{"compound": "Cp adsorbed on W(110)", "method": "RPBE//rev-vdW-DF2", "remark": "the same calculation in rev-vdW-DF2 missed its lab check", "energy of formation from CH4(g) and H2(g) [eV]": 5.33}
{"compound": "W_4 cluster on the bare buckled-dimer Si(100) surface in its p(2×2) cell", "method": "r²SCAN+rVV10", "remark": "this method missed its lab check; reactions weren't searched for, so a lower one may exist", "energy of the surface-bond-breaking configuration relative to the lowest-energy intact configuration [eV]": -0.37}
{"compound": "amorphous InGaZnO4 (cooled at 270 K/ps)", "system": "O atom (bonded to 1 In, 1 Ga and 2 Zn; 2.87 Å from the defect) at interstitial H (charge +1; as a hydroxyl; nearest metals Zn at 2.5 Å, Ga at 2.6 Å, In at 2.6 Å, Zn at 2.9 Å and In at 3.1 Å)", "method": "HSE06 on r²SCAN geometries", "remark": "such values missed their lab check; a learned potential made the glass", "¹⁷O quadrupolar coupling constant C_Q [MHz]": 2.64}
{"compound": "2H-WSe2", "system": "K dopant on a W site", "method": "r²SCAN+rVV10", "r_min(K–Se), charge state q = 0 [Å]": 2.71, "magnitude of the K displacement from its lattice site for defect charge 0 [Å]": 0.33}
{"compound": "aqueous-phase Ge–Ge cleavage reaction of Ge(GeH3)3-GeH3 (a cluster model for Ge) with HF", "system": "with 3 extra water molecules treated explicitly, 1 mol L⁻¹ etchant, direct pathway involving no adduct", "method": "PBE0-D3(BJ)/SMD//B3LYP-D4", "remark": "this method missed its lab check", "reactant-complex free energy at 25 °C, referenced to the free reactants [kJ/mol]": 25.8, "Gibbs free energy of the transition state (Ge–F formation, Ge–Ge cleavage and 4 H transfers) relative to the separated reactants at 25 °C [kJ/mol]": 182.4, "G(product complex) − G(separated reactants) at 25 °C [kJ/mol]": 62.5}
{"compound": "reaction Ir(C2H4)2Cp(g) + 2 Al(C2H5)3(g) → IrAl(s) + Al(C2H5)2Cp(g) + 5 C2H4(g) + C2H6(g) + H2(g)", "method": "optB88-vdW//rev-vdW-DF2", "remark": "this method missed its lab check, putting depositions too far uphill", "electronic energy of reaction [eV]": -0.34, "thermodynamic driving force as ΔG of reaction at 200 °C, each gas at 1 bar [eV]": -3.94, "thermodynamic driving force as ΔG of reaction at 300 °C, each gas at 1 bar [eV]": -4.60, "thermodynamic driving force as ΔG of reaction at 400 °C, each gas at 1 bar [eV]": -5.25}
{"compound": "zinc-blende GaP", "space_group": "No. 216", "system": "Sb dopant on a P site, using elemental reference phases for the atomic chemical potentials", "method": "hybrid DFT (HSE06)", "remark": "not checked against measurements", "midgap formation energy [eV]": 1.17, "energetically most favorable charge state, Fermi level halfway between VBM and CBM [e]": 0.00, "defect formation energy ΔHD,q (q = 0, EF = EV) [eV]": 1.17}
{"compound": "monoclinic tungsten oxide (WO3)", "space_group": "No. 14", "system": "Ge dopant on a W site", "method": "DD-RSH-CAM", "remark": "a further charge may be stable", "max. stable charge state q [e]": 3, "q_min (lowest stable charge state) [e]": -2}
{"compound": "amorphous In-Ga oxide (In:Ga = 1:1)", "system": "O atom (bonded to 3 In and 1 Ga; 3.07 Å from the defect) at an O vacancy holding two H (charge +2; as one H on metal and a hydroxyl; the missing O was bonded to 1 In and 2 Ga; nearest metals Ga at 1.8 Å, Ga at 1.9 Å, In at 2.4 Å, Ga at 3.4 Å and In at 3.8 Å)", "method": "DFT (r2SCAN)", "remark": "not checked against measurements; a learned potential made the glass; without the cell's charged background, about 0.2 eV higher per unit of positive charge; with the core hole its sign may differ", "O 1s binding energy shift without final-state effects, relative to the O average in the defect-free film [eV]": 0.08, "ΔEB(O 1s, initial state) with respect to the same site in the defect-free cell [eV]": -0.04}
{"compound": "restructured surface of fluorine-containing amorphous SiO2 following uptake of 0.7 HF per nm²", "system": "reaction HF(g) → HF(surface, split or whole), 1.45 nm² surface cell", "method": "r²SCAN+rVV10", "remark": "not checked against measurements; a rebuilt layer, which a real surface needn't reach; one patch of a glass that a learned potential made", "average reaction energy from zero to this coverage [eV]": -1.06}
{"compound": "gas-phase ion-pair formation e⁻ + WO(NMe2) → W(NMe2)⁺ + O⁻ + e⁻", "method": "ωB97M-V//ωB97X-D3(BJ)", "remark": "not checked against measurements", "0 K thermochemical threshold energy [eV]": 12.22}
{"compound": "F-43m SiGe containing 7.3×10²⁰ cm⁻³ of Sb_Ge defects (3.12% of Ge sites)", "system": "ordered alloy, neutral dopants in a periodic supercell, undoped r2SCAN lattice parameters", "method": "DFT (r2SCAN)", "remark": "not checked against measurements", "direction-averaged linear strain of the lattice at zero stress [%]": 0.206, "dopant lattice expansion coefficient β = (Δa/a)/N [Å^3]": 2.82, "calculated ΔEg from dopant-induced strain only [eV]": 0.010}
{"compound": "amorphous In-Zn oxide (In:Zn = 1:1)", "system": "O atom (bonded to 2 In and 1 Zn; 1.80 Å from the defect) at an O vacancy holding one H (charge +1; as H on metal; the missing O was bonded to 3 In and 1 Zn; nearest metals In at 2.0 Å, In at 2.3 Å, In at 2.5 Å, Zn at 2.6 Å and Zn at 2.6 Å)", "method": "DFT (r2SCAN)", "remark": "not checked against measurements; a learned potential made the glass; without the cell's charged background, about 0.2 eV higher per unit of positive charge; with the core hole its sign may differ", "O 1s binding energy shift without final-state effects, relative to the O average in the defect-free film [eV]": -0.39, "ΔEB(O 1s, initial state) with respect to the same site in the defect-free cell [eV]": -0.35}
{"compound": "tetragonal Ti2CN", "space_group": "No. 141", "system": "hydrogen trapped by the carbon vacancy", "method": "DFT (r2SCAN)", "remark": "not checked against measurements; the lone vacancy reconstructs, with one N atom moved from its own site to a site of C", "log10 of the vacancy concentration per host atom required to trap 50% of the H at 100 °C": -31.2, "log10 of the vacancy concentration per host atom required to trap 50% of the H at 400 °C": -17.3, "log10 of the vacancy concentration per host atom required to trap 50% of the H at 800 °C": -11.0}
{"compound": "wurtzite Al0.75Sc0.25N with Gd on 8.33% of the cation sites", "system": "stress-free, one quasi-random Al32Sc12Gd4N48 cell, uniform polarization reversal through the layered hexagonal structure", "method": "DFT (r2SCAN)", "half of the polarisation reversal 2P_s along the c-axis [μC cm⁻²]": 110.2}
{"compound": "monoclinic HfO2", "space_group": "P21/c", "system": "interstitial Ta, net spin 0 μB at charge +5 and 1 μB at charge +4", "method": "HISS", "remark": "the same atoms are lower as another defect; an unsure charge correction; such values missed their lab check", "Franck–Condon relaxation energy in charge state +5 after a vertical transition from charge state +4 [eV]": 1.00, "Huang–Rhys factor in charge state +5, starting from the geometry of charge state +4": 23, "effective phonon energy ħΩ in charge state +5, along the +5/+4 configuration coordinate [meV]": 36, "Franck–Condon relaxation energy in charge state +4 after a vertical transition from charge state +5 [eV]": 1.03, "Huang–Rhys factor in charge state +4, starting from the geometry of charge state +5": 24, "effective phonon energy ħΩ in charge state +4, along the +5/+4 configuration coordinate [meV]": 37}
{"compound": "SiH4(ads) on freestanding ML-MoS2", "system": "coverage 0.72 × 10¹⁴ cm⁻², molecular state", "method": "RPA@PBEsol//r²SCAN+rVV10", "remark": "not checked against measurements", "adsorption energy, defined as E(adsorbate/surface) − E(surface) − E(free adsorbate) [eV]": -0.15}
{"compound": "diamond (C)", "system": "substitutional W atom, charge state 0, 2 unpaired spins, defect concentration 1e20 cm⁻³, at 300 K in the relaxation time approximation", "method": "HSE06 (partly with r²SCAN force constants) + T-matrix and Boltzmann transport", "remark": "the same calculation in r2SCAN missed its lab check; leaves out scattering by the defect's spin or reorientation; from a small supercell, whose images affect the defect strongly", "frequency below which phonons contribute 50% of κL [THz]": 12, "mean free path below which phonons carry 50% of the heat [nm]": 130}
{"compound": "hexagonal titanium aluminum nitride (Ti2AlN)", "space_group": "No. 194", "system": "Co_i migration", "method": "DFT (r2SCAN)", "remark": "not checked against measurements", "barrier to migration parallel to the (001) plane [eV]": 0.39, "upper-bound activation energy for migration in three dimensions [eV]": 5.36, "highest saddle-point energy along the Co diffusion path relative to bulk Co [eV]": 1.85}
{"compound": "dimerized (100) surface of Si0.5Ge0.5 with (2×1) periodicity and one hydrogen atom adsorbed on each dimer atom", "system": "surface Si atom (bonded to H, Si and Ge, and to C of the adsorbate; level with the adsorbate-free surface's top heavy atom) beside reacted CF2 (inserted into a surface Ge-Si bond), adsorbate coverage of 0.82 per nm²", "method": "r²SCAN+rVV10", "remark": "one random arrangement of the alloy; other products may be lower", "bond distance R(Si–H) [Å]": 1.49, "Si-Si bond distance [Å]": 2.35, "bond distance R(Si–Ge) [Å]": 2.39, "r(Si_surf–C_ads) [Å]": 1.94}
{"compound": "wurtzite GaN co-doped with Ca (25% of cation sites) and Sn (25% of cation sites)", "system": "stress-free, Ga24Ca12Sn12N48 SQS supercell, one configuration", "method": "r²SCAN+rVV10", "remark": "not checked against measurements; the gap is narrow, which makes responses unsure", "vL along c at constant D [km/s]": 6.50}
{"compound": "bare Ru(0001)", "system": "reaction HfCl4 → HfCl3* + Cl* at a full inhibitor layer of 1,3-dimethylimidazol-2-ylidene (bound by IMe → C5H7N2* + ½ H2; 3.8 per nm²), 1.57 nm² cell, gas at 10 Pa", "method": "transition-state theory on rev-vdW-DF2//r²SCAN+rVV10", "remark": "not checked against measurements; an unconfirmed saddle; with estimated vibrations", "Arrhenius activation energy of the surface reaction starting from the adsorbed state at 250 °C [eV]": 1.98, "log10[k(250 °C)/s⁻¹] for the adsorbed precursor state reacting": -7.1, "log10 kr (reverse reaction, kr in s⁻¹) at 250 °C": 6.5, "log10 of the forward rate per site in s⁻¹ at 250 °C, ignoring the reverse reaction": -16.1}
{"compound": "c-Ge (Fd-3m) at a substitutional In doping level of 3.4×10²⁰ cm⁻³ (atomic fraction 0.781%)", "system": "periodic neutral impurities, r2SCAN lattice of the undoped host, spin-orbit coupling neglected, conduction band minimum taken at the L point", "method": "TASK on r²SCAN geometries", "remark": "not checked against measurements", "position of the Γ conduction-band minimum relative to Ec before doping [eV]": -0.077, "doping-induced change in the conduction valley offset EΓ − Ec [eV]": 0.002, "Ec(0.81 ΓX) − E_CBM in the undoped host [eV]": 0.439, "dopant-induced change in the offset from the band edge of the conduction valley at 0.81 of the Γ–X line [eV]": -0.004}
{"compound": "oxygen vacancy in amorphous mixed In–Zn oxide, metal ratio In:Zn = 2:1", "system": "per-site values, averaged", "method": "HSE06 (relaxed in HSE06) + transition-state theory with r²SCAN prefactors", "remark": "a learned potential made the glass; not checked against measurements", "common logarithm of the vacancy jump frequency in s⁻¹ over the lowest barrier, charge state +2, at 100 °C": 4.6, "common logarithm of the vacancy jump frequency in s⁻¹ over the lowest barrier, charge state +2, at 250 °C": 7.0, "common logarithm of the vacancy jump frequency in s⁻¹ over the lowest barrier, charge state +2, at 400 °C": 8.3}
{"compound": "aqueous-phase reaction Si(GeH3)(SiH3)(OH)-SiH3 + F⁻ (Si–Si cleavage, SiGe cluster model)", "system": "3 additional explicit waters, etchant concentration 1 mol/L, associative mechanism, alternative to the lowest-energy path located", "method": "r²SCAN-D4/SMD//B3LYP-D4", "remark": "this method missed its lab check", "effective activation Gibbs energy at 25 °C (maximum rise above the lowest preceding minimum, reactants included) [kJ/mol]": 74.4}
{"compound": "Fe–Hg pair (neutral atoms, isolated)", "system": "lowest state found, referenced to the free atoms", "method": "scalar-relativistic CCSD(T)", "remark": "not checked against measurements", "interatomic potential energy U(r) at r = 1.5 Å [eV]": 23.51, "interatomic potential energy U(r) at r = 1.8 Å [eV]": 7.126, "interatomic potential energy U(r) at r = 2.6 Å [eV]": 0.304}
{"compound": "polar orthorhombic (Pca21) ZrO2 with Sr on 3.12% of the cation sites and compensating vacancies on 1.56% of the O sites", "system": "(001) film at +1% biaxial strain, one quasi-random Zr31SrO63 cell, single domain, axis 1 the long one and 3 along the polarization as counted from fluorite", "method": "r²SCAN+rVV10", "remark": "not checked against measurements", "stiffness coefficient C11 [GPa]": 311, "stiffness coefficient C22 [GPa]": 354, "stiffness coefficient C33 [GPa]": 344, "stiffness coefficient C23 [GPa]": 110, "stiffness coefficient C13 [GPa]": 92, "stiffness coefficient C12 [GPa]": 110}
{"compound": "benzene adsorbed on β-Si3N4(0001) with 6.0 F and 6.0 NH per nm²", "system": "coverage 0.67 × 10¹⁴ cm⁻², molecular state", "method": "ωB97M-V//r²SCAN+rVV10", "remark": "not checked against measurements", "adsorption energy, defined as E(adsorbate/surface) − E(surface) − E(free adsorbate) [eV]": -0.45}
{"compound": "amorphous InGaZnO_x (In/Ga/Zn molar ratio 10/1/1)", "system": "In atom (bonded to 6 O at 2.15 to 2.32 Å), defect-free, melt-quenched sample 3", "method": "LAK on r²SCAN geometries", "remark": "such values missed their lab check, which had only other elements; a learned potential made the glass", "nuclear quadrupole interaction constant C_Q(¹¹⁵In) [MHz]": 77}
{"compound": "cubic SrTiO3", "space_group": "No. 221", "system": "As dopant on an O site", "method": "DD-RSH-CAM", "r_min(As–Ti), charge state q = -1 [Å]": 2.26, "magnitude of the As displacement from its lattice site for defect charge -1 [Å]": 0.15}
{"compound": "Al at the Rh(111)/β-Si3N4(0001) coincidence interface", "system": "one solute per 1.56 nm² of interface, lattice-matched at 25:3 surface cells with a 30° twist, mismatch strain of 2% and 2% taken up by Si3N4", "method": "DFT-PBEsol", "remark": "the same calculation in r2SCAN missed its lab check; an idealized interface, with no sites tried inside the Si3N4", "Rice-Wang strengthening energy per solute atom (positive = strengthening, negative = embrittling), solute remaining on the Rh surface [eV]": 0.09}
{"compound": "CBrI2 + H⁺ + 2e⁻ channel in the electron ionization of gas-phase CHBrI2", "method": "CCSD(T)//ωB97X-D3(BJ)", "0 K thermochemical threshold energy [eV]": 17.49}